Compound, Space group, System, Method, Result
PtNb2Se6, C2/m, "neutral Se vacancy (site 1 of 3), 27-atom cell", rVV10, N(E) within ~0.4 eV of EF 0.348 states/eV per atom
Al12Nb3Ti, Im-3m, -, SCAN, N(E) within ~0.4 eV of EF 0.499 states/eV per atom
Cl4Cs2I2Tc, I4/mmm, "neutral vacancy on the Cs sublattice, cell size N_atoms = 36", r²SCAN, N(E) within ~0.4 eV of EF 0.890 states/eV per atom
ordered Ta0.2Nb1.8C, P3m1, "substitutional B on the C site (site 2 of 5), with 6.67% boron", r²SCAN+SOC, N(E) within ~0.4 eV of EF 0.428 states/eV per atom
ZrAu6Ag, C2/m, -, r²SCAN, N(E) within ~0.4 eV of EF 0.376 states/eV per atom
CoPd2Ni5, R3m, "Ag substituting for Ni (site 4 of 5), 5% Ag", GGA-PBEsol, N(E) within ~0.4 eV of EF 1.377 states/eV per atom; spin polarization near the Fermi level -65.01 %; cell spin magnetic moment 21.84 μB; max. atomic spin moment ms 1.857 μB
Ba2Zn6Sn3, P31m, "Cs substituting for Ba, 1 in 6", r²SCAN+SOC, N(E) within ~0.4 eV of EF 0.241 states/eV per atom
Hf3In3Rh2, P31m, -, HSE, N(E) within ~0.4 eV of EF 0.338 states/eV per atom
AuCa2Pd3, R-3m, "neutral H at an interstitial site, cell size N_atoms = 24", HSE, N(E) within ~0.4 eV of EF 0.297 states/eV per atom
Ni4Ti3, R-3, -, LDA, N(E) within ~0.4 eV of EF 0.935 states/eV per atom
Pb2ZrNbO6, R3m, "Ga substituting for Pb (site 1 of 2), 1 in 8", GGA-PBEsol, N(E) within ~0.4 eV of EF 0.308 states/eV per atom
CrB-type ScSi, -, "substitutional Bi on the Sc site, with 25% bismuth", HSE, N(E) within ~0.4 eV of EF 0.383 states/eV per atom